Calculated properties

| formula | system | functional | remark | result |
|---|---|---|---|---|
| methylated amorphous SiO2 as a model for SiOCH, with 2.8 Si–CH3 nm⁻² and 1.4 OH nm⁻² | reaction C6H15Si* + H2 → C6H16Si + H* at a full inhibitor layer of butyl(dimethylamino)dimethylsilane (bound by SiMe2(nBu)(NMe2) + H* → SiC6H15* + C2H7N; 0.7 per nm²), 1.45 nm² of surface per supercell | ωB97M-V//r2SCAN+rVV10 | r2SCAN+rVV10 missed its lab check on layers' densities and losses; one patch of a glass that a learned potential made; the slab may have a lower form | activation barrier from the adsorbed state 2.71 eV; transition-state energy relative to the separated reactants 2.67 eV; reaction energy with the products still adsorbed, referenced to the separated reactants 1.08 eV; overall reaction energy, separated reactants to separated products 1.73 eV; ΔE_des (gaseous product) 0.65 eV |
| hydrogen-passivated silicon (110) surface outside the reaction site | reaction I* + H* → HI(g) (recombinative desorption) at two bonded surface atoms (Ge-I and Ge-H), slab model with a 1.25 nm² lateral cell | HSE06-D3(BJ)//r2SCAN+rVV10 with a ωB97M-V cluster correction | r2SCAN+rVV10 missed its lab check on barriers | activation energy barrier (Ea) 2.15 eV; reverse barrier height with respect to the products in their adsorbed state 0.09 eV; overall energy barrier including desorption (largest rise from any state to a later one) 2.57 eV |
| Si(100)-(2×1) with two H per dimer, one on each dimer atom | reaction BCl3 → BCl2* + Cl*, 1.18 nm² of surface per supercell | optB88-vdW//r2SCAN+rVV10 | r2SCAN+rVV10 missed its lab check on barriers | activation barrier from the adsorbed state 1.75 eV; transition-state energy relative to the separated reactants 1.39 eV |
| amorphous Si3N4 with 4.3×10¹⁴ cm⁻² NH2 and 4.3×10¹⁴ cm⁻² NH | reaction N-H* + AlEt3 → N-AlEt2* + C2H6 (AlEt3 = triethylaluminium), 1.16 nm² of surface per supercell | r2SCAN+rVV10 | this method missed its lab check on barriers; its edge-sharing tetrahedra may be unusually reactive; one patch of a glass that a learned potential made; the slab has a lower form | activation barrier from the adsorbed state 0.95 eV; transition-state energy relative to the separated reactants -0.85 eV |
| α-Al2O3(0001), hydroxylated, 15.3 bridging OH groups/nm² | reaction O-H* + O-Si(OEt)3* → (O)2Si(OEt)2* + EtOH (later ligand exchange; following O-H* + Si(OEt)4 → O-Si(OEt)3* + EtOH; the grafted Si is bonded to one O of the surface), slab model with a 1.37 nm² lateral cell | rev-vdW-DF2//r2SCAN+rVV10 | r2SCAN+rVV10 missed its lab check on barriers | activation energy barrier (Ea) 1.11 eV; reverse barrier height with respect to the products in their adsorbed state 0.78 eV |
| otherwise H-covered InN(0001) | reaction H2(g) + CH3* → H* + CH4(g) (exchange with a surface group; the molecule's H atom bonds to the surface group's C atom, and the rest of the molecule stays on the surface) at a surface In atom, H on three top atoms in four, a neighbouring In bears H, 1.30 nm² cell | r2SCAN+rVV10 | not checked against measurements | activation energy from the adsorbed state 0.88 eV; transition-state energy relative to the separated reactants 0.70 eV; reverse barrier height with respect to the products in their adsorbed state 1.33 eV; overall energy barrier including desorption (largest rise from any state to a later one) 0.88 eV |
| pristine (100) surface of TiN | reaction APTES → Si(OEt)2(C3H8N)* + OEt* (APTES = (3-aminopropyl)triethoxysilane), 1.16 nm² of surface per supercell | rev-vdW-DF2//r2SCAN+rVV10 | r2SCAN+rVV10 missed its lab check on barriers; crowded by its periodic images | activation barrier from the adsorbed state 0.78 eV; transition-state energy relative to the separated reactants -1.74 eV |
| Ru(0001) bearing 1.0 terrace Cl per nm² | etch step *RuO2Cl + *Cl → RuO2Cl2(g) (the Ru is an adatom, and takes Cl from the terrace), periodic surface cell, 1.01 nm² in area | RPBE//r2SCAN+rVV10 | not checked against measurements; no saddle was found; the initial surface has a lower form | forward activation energy 3.95 eV |
| hydroxylated monoclinic ZrO2(-111), with 4.5 bridging OH per nm², carrying the product of Mo(CO)6 → Mo(CO)5* + CO | reaction Mo(CO)5* + H2 → Mo(CO)5(H2) (which leaves the surface), 1.33 nm² of surface per supercell | rev-vdW-DF2//r2SCAN+rVV10 | not checked against measurements | activation barrier from the adsorbed state 0.96 eV; transition-state energy relative to the separated reactants 0.79 eV; reaction energy with the products still adsorbed, referenced to the separated reactants 0.45 eV; overall reaction energy, separated reactants to separated products 0.96 eV; ΔE_des (gaseous product) 0.51 eV |
| amorphous HfO2 surface bearing 6.7 OH groups per nm² | reaction C3H9OSi* + H* → C3H10OSi at a full inhibitor layer of (diethylamino)trimethylsilane (bound by SiMe3(NEt2) + H* → SiC3H9* + C4H11N; 2.5 per nm²), 1.19 nm² of surface per supercell | r2SCAN+rVV10 | this method missed its lab check on layers' densities and losses; one patch of a glass that a learned potential made | kinetic barrier 1.25 eV; reaction energy excluding product desorption 1.13 eV; reaction energy with products at infinite separation 2.03 eV; ΔE_des (gaseous product) 0.90 eV |
| Ge(110)-H surface | reaction Si3H8(g) + H* → SiH3* + Si2H6(g) (exchange with a surface group; the two bonds swap partners) at a surface Ge atom, slab model with a 1.36 nm² lateral cell | RPBE//r2SCAN+rVV10 | not checked against measurements; a lower path may exist | activation energy from the adsorbed state 2.24 eV; transition-state energy relative to the separated reactants 2.48 eV; reverse barrier height with respect to the products in their adsorbed state 2.33 eV; overall energy barrier including desorption (largest rise from any state to a later one) 2.48 eV |
| otherwise clean Si0.25Ge0.75(001)-2×1 | reaction H* + H* → H2(g) (recombinative desorption) at the two atoms of one dimer (Si-H and Si-H), 2.51 nm² cell | rev-vdW-DF2//r2SCAN+rVV10 | r2SCAN+rVV10 missed its lab check on barriers; one random arrangement of the alloy | activation energy barrier (Ea) 2.26 eV; reverse barrier height with respect to the products in their adsorbed state 0.63 eV |
| bare C54-TiSi2(001) | etch step Cl2(g) → 2 Cl (each on 1 Ti) (Cl2 breaking its Cl-Cl bond), 1.57 nm² cell | r2SCAN+rVV10 | not checked against measurements; no saddle was found; the surface is metastable, as it has a lower form | activation energy referenced to the starting configuration of the path 0.00 eV |
| H-terminated Si0.75Ge0.25(001)-(2×1), pseudomorphically strained to Si (−1.0%) | reaction H* + H* → H2(g) (recombinative desorption) at the two atoms of one dimer (Si-H and Si-H), slab model with a 2.36 nm² lateral cell | ωB97M-V//r2SCAN+rVV10 | r2SCAN+rVV10 missed its lab check on barriers; one random arrangement of the alloy | activation energy barrier (Ea) 2.92 eV; reverse barrier height with respect to the products in their adsorbed state 0.65 eV |
| otherwise H-covered 4H-SiC(000-1) with bilayer steps | reaction SiH3* + H* → SiH2* + H2(g) (elimination from an adsorbed fragment; the group's H leaves with the other site's H) at an atom of a step's edge and the lower terrace's nearest (Si-SiH3 and C-H), 2.62 nm² cell | HSE06-D3(BJ)//r2SCAN+rVV10 | not checked against measurements | activation energy barrier (Ea) 3.08 eV; reverse barrier height with respect to the products in their adsorbed state 2.32 eV |
| LaF3 (0001) | ligand transfer F* + Hhfac → hfac* + HF, which hands hfac to a top La atom (originally bonded to 9 F), periodic surface cell, 1.33 nm² in area | HSE06-D3(BJ)//r2SCAN+rVV10 | r2SCAN+rVV10 missed its lab check on barriers; the barrier may be largely the molecule's release from another site; the saddle may be that of another motion | activation energy from the adsorbed state 0.78 eV; transition-state energy relative to the separated reactants -0.29 eV; energy barrier of the back reaction from the adsorbed products 0.02 eV |
| bare cubic TaN(100), distorted | reaction BuPO3H2 → O2P(OH)Bu* + H* (by O-H scission, on the surface's metal atoms; BuPO3H2 = butylphosphonic acid), 1.54 nm² of surface per supercell | RPBE//r2SCAN+rVV10 | r2SCAN+rVV10 missed its lab check on barriers; a structure isn't fully relaxed; its electronic state is in doubt; the adsorbed molecule has all but reacted; the ideal slab's distortion is peculiar to this cell | activation barrier from the adsorbed state 1.15 eV |
| amorphous TiO2 surface bearing 4.1 OH groups per nm² | reaction O-H* + MoO2Br2 → O-MoO2Br* + HBr, 1.46 nm² of surface per supercell | ωB97M-V//r2SCAN+rVV10 | r2SCAN+rVV10 missed its lab check on barriers; a higher saddle may lie on the way; a lower path may exist; one patch of a glass that a learned potential made | activation barrier from the adsorbed state 0.61 eV; transition-state energy relative to the separated reactants -0.77 eV |
| fluorinated w-ZnO(10-10) (11.9 F/nm²) | ligand transfer F* + AlH(CH3)2 → H* + AlF(CH3)2, which hands H to a top Zn atom (originally bonded to 4 F and 1 O), periodic surface cell, 1.34 nm² in area | rev-vdW-DF2//r2SCAN+rVV10 | r2SCAN+rVV10 missed its lab check on barriers; a lower path may exist; the surface is metastable, as it has a lower form | activation energy from the adsorbed state 0.41 eV; transition-state energy relative to the separated reactants -1.39 eV; energy barrier of the back reaction from the adsorbed products 1.05 eV; overall barrier including desorption (largest rise from any state to a later one) 1.57 eV |
| bare (110) face of molybdenum | reaction Mo(PhEt)2 → C16H19Mo* + H* (by C-H scission; Mo(PhEt)2 = bis(ethylbenzene)molybdenum) at a full inhibitor layer of acetic acid (bound by AcOH → C2H3O* + O* + ½ H2; 3.9 per nm²), less one molecule per cell,, 1.54 nm² of surface per supercell | rev-vdW-DF2//r2SCAN+rVV10 | not checked against measurements; an unconfirmed saddle; the adsorbed precursor is ionized, so this holds only at about one per cell; the inhibitors move aside, over an unknown barrier | activation barrier from the adsorbed state 0.51 eV |
| otherwise adsorbate-free Si(001) 2×1 surface with one Ga atom in the subsurface directly under the adsorption site | reaction H* + H* → H2(g) (recombinative desorption) at the two atoms of one dimer (Si-H and Si-H), slab model with a 2.36 nm² lateral cell | r2SCAN+rVV10 | this method missed its lab check on barriers | activation energy barrier (Ea) 2.53 eV; reverse barrier height with respect to the products in their adsorbed state 0.53 eV |
| GaN(0001) with 75% of the surface Ga atoms terminated by OH and 25% by H2O | etch step *Ga + *OH + HF(g) + H2O(g) → *Ga-F + H2O(g) + H2O(g) (HF turning OH into H2O, with H2O as the proton's relay), periodic surface cell, 1.05 nm² in area | HSE06-D3(BJ)//r2SCAN+rVV10 | not checked against measurements; a barrierless path may exist; a lower path may exist; other bonds change too; the polar slab has an unscreened field; the surface is metastable, as it has a lower form | activation energy from the adsorbed state 0.54 eV; overall barrier including desorption (largest rise from any state to a later one) 1.13 eV |
| SrTiO3 with an amorphous structure | reaction Ti-O + H2O → Ti-OH + H-O of one molecule with one Ti-O bond, for one 1.87 Å bond taken as typical, with O (coordinated to 2 Ti and 2 Sr, at 89°, 91° and 136° to the bond) displaced from the attacked Ti (4-fold coordinated by O) | r2SCAN on r2SCAN+rVV10 geometries | barely checked against measurements; a learned potential made the glass; other bonds change too; probably about 0.2 eV too low, to judge by coupled cluster on molecules; the search is unsure in glasses with a metal; includes the molecule's move from another atom, where it may react more easily; leaves out any barrier to the bond's final parting; a higher saddle may lie on the way | ETS − E(lowest state of the molecule beside the bond) 0.40 eV |
| Cu(100) at zero adsorbate coverage | etch step CHF3(g) → CHF2 (on 1 Cu) + F (on 3 Cu) (CHF3 breaking its C-F bond), periodic surface cell, 1.01 nm² in area | r2SCAN+rVV10 | not checked against measurements | activation energy from the adsorbed state 1.53 eV; transition-state energy relative to the separated reactants 1.29 eV; Ea,rev 1.59 eV; overall activation barrier (maximum energy increase from any state to a subsequent one) 1.53 eV |